Calculated properties

orthorhombic CoSiW (Pnma, orthorhombic)
functional: r²SCAN
cell volume per atom: 12.4 A^3/atom